DFT results

Crystal  Symmetry  Theory  per-atom electron population of the occupied Mn(3d) states  Band center ε_3d − E_VBM of occupied Mn states [eV]  per-atom electron population of the occupied C(2p) states  Band center ε_2p − E_VBM of occupied C states [eV]  per-atom electron population of the occupied O(2p) states  Band center ε_2p − E_VBM of occupied O states [eV]
C10H10MnN4O10  P21/c, monoclinic  r²SCAN+rVV10  5.2  -1.75  2.0  -6.70  4.7  -5.21